Simulation summary

PET-OMAD-S+D3(BJ) (machine-learned potential) run on Ga2AlB2P5 (No. 8) finished: lowest optical phonon at the zone centre (negative if imaginary) = 88.95 cm⁻¹